Calculated properties

- CoAu3 in P4/mmm: r2SCAN meta-GGA (remark: not the ground state) net magnetic moment 0.5 μB per atom
- Ca2LaRuO6 in P-1, at the lattice parameters of Ba2LaRuO6: WC net magnetic moment 0.3 μB per atom
- Co4Ga3Ge in P4/mmm, ε_[110] = +1%, uniaxial: DFT-LDA net magnetic moment 0.1 μB per atom
- MnZn2CoSe4 in P-42m, +1.5% uniaxial strain along [001]: GGA-PBEsol (remark: doubtful: a reported test of magnetic order or of stability may not show what is said of it) net magnetic moment 0.2 μB per atom
- ScCo2Sn in Fm-3m: r2SCAN meta-GGA net magnetic moment 0.3 μB per atom [measured: saturation moment per atom = 0.255 μB (at 4.2 or 5 K)]
- Mn4S3Se in Cm, at the lattice parameters of Cd4S3Se: DFT-LDA net magnetic moment 2.5 μB per atom
- Sr2ZrFeO6 in Fm-3m: GGA-PBEsol net magnetic moment 0.2 μB per atom
- MnPdPt2O6 in Cmmm: r2SCAN+rVV10 (remark: not the ground state) net magnetic moment 0.5 μB per atom
- NaLa2FeO6 in R-3: HSE06 hybrid DFT net magnetic moment 0.3 μB per atom
- NaLi2MoF6 in R-3, -3% uniaxial strain along [0001]: mBJ net magnetic moment 0.3 μB per atom
- MnPtCu2 in I4/mmm: DFT-LDA net magnetic moment 1.0 μB per atom
- Y6Co4NiPd in I4/mmm, ε = +2.4% along [100], all other strain components zero: r2SCAN meta-GGA net magnetic moment 0.2 μB per atom